L12 CrPt3 (space group Pm-3m) was studied in r2SCAN, where its ΔHf equals -0.34 eV per atom.

Within r2SCAN, a RuPt(11-20) slab (space group No. 187) (5.5 Å slab) is found to have a specific surface energy of 2.48 J/m^2.

Within HSE06, Pd₂Ag₂Al (space group No. 139) is found to have a calculated Eg of 0.00 eV.

The (001) surface of V2Ni3 (space group Cmcm) (6.1 Å film) was studied in PBEsol, where its electron work function equals 4.87 eV.

Within HSE03, PdPtGe (space group No. 186) is found to have a near-Fermi-level density of states (DOS, window half-width ≈ 0.2 eV) of 0.260 states/eV per atom.

Within SevenNet-0 (machine-learned potential), InGa₃Sb₄ (space group No. 221) is found to have an atomic volume of 25.7 Å^3/atom.

Within r2SCAN, Ta₃IrRh₂ (space group No. 123) is found to have a near-Fermi-level density of states (DOS, window half-width ≈ 0.4 eV) of 0.731 states/eV per atom.

A substitutional Ti impurity at the Ta site (Ti_Ta) in TaIrCoAl (space group No. 99) (substitution level 1/8) was studied in r2SCAN+SOC, where its near-Fermi-level density of states (DOS, window half-width ≈ 0.4 eV) equals 0.615 states/eV per atom.

BaSiO₃ (space group No. 166) was studied in r2SCAN, where its Voigt–Reuss–Hill shear modulus equals 95.61 GPa, its E_VRH equals 236.5 GPa, its elastic constant C11 equals 277.0 GPa, its elastic constant C12 equals 100.5 GPa, its elastic constant C13 equals 44.18 GPa and its elastic constant C33 equals 424.2 GPa.

a tetragonal antiperovskite Cr₃NAs(100) slab (5.3 Å slab) was studied in PBEsol (remark: doubtful: the cells may be in different spin or electronic states, so their differences needn't come from the stated change), where its specific surface energy equals 1.77 J/m^2.

an IrPt(100) slab (space group No. 129) (9.6 Å slab) was studied in PBEsol, where its specific surface energy equals 2.83 J/m^2.

A substitutional Pb impurity at the Y site (Pb_Y) in Y₂AsSb (space group No. 166) (substitution level 1/14) was studied in optPBE-vdW, where its near-Fermi-level density of states (DOS, window half-width ≈ 0.4 eV) equals 0.231 states/eV per atom.

A neutral Se monovacancy (V_Se) (site 5 of 5) in TaSn₄Se₁₀ (space group No. 164) (45-atom supercell, referenced to the pure elements) was studied in rVV10 (remark: doubtful: the cells may differ in a second way, such as a distortion that only some of them made, so their differences needn't come from the stated change), where its formation energy E_f equals 0.86 eV.

Within mBEEF, Ga13Si2Al5B5As25 (space group Cm) (middle pair) (remark: doubtful: it includes the strain energy of another functional's geometry) is found to have a pair binding energy (negative = bound) of 0.286 eV.

Within PBEsol, a substitutional W impurity at the Zr site (W_Zr) (next to 12 Cr and 4 Zr) in Zr₃Cr₈Al (space group No. 156) (substitution level 1/9) is found to have a ΔE_sub of 0.21 eV.

Within r2SCAN+SOC, a Nb₂MoGa₂(101) slab (space group No. 127) (10.9 Å slab) is found to have a near-Fermi-level density of states (DOS, window half-width ≈ 0.2 eV) of 0.545 states/eV per atom.